{"compound": "NdFeSnGe", "space_group": "Immm", "method": "GGA-PBE", "lattice constant a [Å]": 4.465, "lattice constant b [Å]": 9.239, "c-axis lattice parameter [Å]": 16.55}